DD-r2SCAN predicts that a Ru_Al center in sapphire (Al2O3) (overall spin moment 2 μB when the defect charge is -3, 1 μB when it is -4, metastable arrangement when it is -3) (remark: one charge is never the lowest (negative U); an unsure charge correction) has a (-3/-4) thermodynamic transition level above the valence band edge of 9.30 eV and a (-3/-4) thermodynamic transition level below the conduction band edge of 0.85 eV.